First-principles data

## a-Al2O3–W3Hf interface
r²SCAN results
remark: a learned potential made the glass; this method failed a lab check: effective work function on HfO₂
EWF: 3.78 eV

## a-ZrO2–BaSb interface
r²SCAN results
remark: a learned potential made the glass; this method failed a lab check: effective work function on HfO₂
EWF: 3.58 eV

## a-HfO2–SbTa interface
r²SCAN results
remark: a learned potential made the glass; this method failed a lab check: effective work function on HfO₂
EWF: 4.52 eV

## a-HfO2–Ag3Pt interface
r²SCAN results
remark: a learned potential made the glass; this method failed a lab check: effective work function on HfO₂
EWF: 4.33 eV

## a-SiO2–W3Nb interface
r²SCAN results
remark: a learned potential made the glass
EWF: 4.18 eV
vacuum work function of the electrode cleaved from the insulator: 3.88 eV
unrelaxed W_sep: 2.43 J/m²

## a-Al2O3–IrNi interface
r²SCAN results
remark: a learned potential made the glass; this method failed a lab check: effective work function on HfO₂
EWF: 4.56 eV

## a-Al2O3–Pt3Fe interface
r²SCAN results
remark: a learned potential made the glass; this method failed a lab check: effective work function on HfO₂
EWF: 5.13 eV

## a-HfO2–Hf3Rh interface
r²SCAN results
remark: a learned potential made the glass; this method failed a lab check: effective work function on HfO₂
EWF: 3.43 eV

## a-SiO2–Zr3Ni interface
r²SCAN results
remark: a learned potential made the glass
EWF: 3.48 eV
vacuum work function of the electrode cleaved from the insulator: 3.31 eV
unrelaxed W_sep: 2.70 J/m²

## a-Al2O3–V3Os interface
r²SCAN results
remark: a learned potential made the glass; this method failed a lab check: effective work function on HfO₂
EWF: 4.07 eV

## a-HfO2–NbPt interface
r²SCAN results
remark: a learned potential made the glass; this method failed a lab check: effective work function on HfO₂
EWF: 4.05 eV

## a-HfO2–Cu3Sc interface
r²SCAN results
remark: a learned potential made the glass; this method failed a lab check: effective work function on HfO₂
EWF: 3.59 eV

## a-SiO2–Sb3V interface
r²SCAN results
remark: a learned potential made the glass
EWF: 4.39 eV
vacuum work function of the electrode cleaved from the insulator: 4.44 eV
unrelaxed W_sep: 0.026 J/m²

## a-SiO2–Au3Ni interface
r²SCAN results
remark: a learned potential made the glass
EWF: 4.90 eV
vacuum work function of the electrode cleaved from the insulator: 5.16 eV
unrelaxed W_sep: 0.182 J/m²

## a-HfO2–FeNb interface
r²SCAN results
remark: a learned potential made the glass; this method failed a lab check: effective work function on HfO₂
EWF: 3.72 eV

## a-SiO2–Mo3Sn interface
r²SCAN results
remark: a learned potential made the glass
EWF: 4.09 eV
vacuum work function of the electrode cleaved from the insulator: 4.35 eV
unrelaxed W_sep: 0.216 J/m²

## a-HfSiO4–Pt3Cr interface
r²SCAN results
remark: a learned potential made the glass; this method failed a lab check: effective work function on HfO₂
EWF: 5.16 eV

## Ir on amorphous HfO2
r²SCAN results
remark: a learned potential made the glass; this method failed a lab check: effective work function on HfO₂
EWF: 4.73 eV

## a-Al2O3–W3Pt interface
r²SCAN results
remark: a learned potential made the glass; this method failed a lab check: effective work function on HfO₂
EWF: 4.57 eV

## a-Al2O3–Au3Mo interface
r²SCAN results
remark: a learned potential made the glass; this method failed a lab check: effective work function on HfO₂
EWF: 4.73 eV

## Ti3W on amorphous ZrO2
r²SCAN results
remark: a learned potential made the glass; this method failed a lab check: effective work function on HfO₂
EWF: 3.78 eV

## Zn on amorphous HfO2
r²SCAN results
remark: a learned potential made the glass; this method failed a lab check: effective work function on HfO₂
EWF: 3.87 eV

## a-ZrO2–Al3Nb interface
r²SCAN results
remark: a learned potential made the glass; this method failed a lab check: effective work function on HfO₂
EWF: 3.73 eV

## a-ZrO2–GaRu interface
r²SCAN results
remark: a learned potential made the glass; this method failed a lab check: effective work function on HfO₂
EWF: 4.05 eV

## a-Al2O3–Ru3Ba interface
r²SCAN results
remark: a learned potential made the glass; this method failed a lab check: effective work function on HfO₂
EWF: 3.36 eV

## a-SiO2–Cd3Ru interface
r²SCAN results
remark: a learned potential made the glass
EWF: 3.70 eV
vacuum work function of the electrode cleaved from the insulator: 3.89 eV
unrelaxed W_sep: 0.110 J/m²

## a-Al2O3–IrRu interface
r²SCAN results
remark: a learned potential made the glass; this method failed a lab check: effective work function on HfO₂
EWF: 4.54 eV

## a-HfO2–AlAu interface
r²SCAN results
remark: a learned potential made the glass; this method failed a lab check: effective work function on HfO₂
EWF: 3.59 eV

## a-Al2O3–CdNb interface
r²SCAN results
remark: a learned potential made the glass; this method failed a lab check: effective work function on HfO₂
EWF: 3.85 eV

## a-Al2O3–IrZr interface
r²SCAN results
remark: a learned potential made the glass; this method failed a lab check: effective work function on HfO₂
EWF: 3.71 eV

## In3Hf on amorphous HfO2
r²SCAN results
remark: a learned potential made the glass; this method failed a lab check: effective work function on HfO₂
EWF: 3.88 eV

## a-ZrO2–Be3Hf interface
r²SCAN results
remark: a learned potential made the glass; this method failed a lab check: effective work function on HfO₂
EWF: 3.67 eV